Within PBEsol on r²SCAN geometries, dissolved W in TaN (tantalum nitride) [P$\bar{6}$2m, No. 189] (element-rich limits at μ$_{i}$ = μ$_{i}$(pure element) or where a vacancy formation energy reaches zero, other compounds neglected) (remark: the same calculation in r2SCAN missed its lab check; may not be converged with the cell's size; this route is in doubt) is found to have an equilibrium activation energy of diffusion by Ta vacancies, from its most stable site (Ta-rich) of 7.03 eV and an equilibrium activation energy of diffusion by Ta vacancies, from its most stable site (N-rich) of 4.34 eV.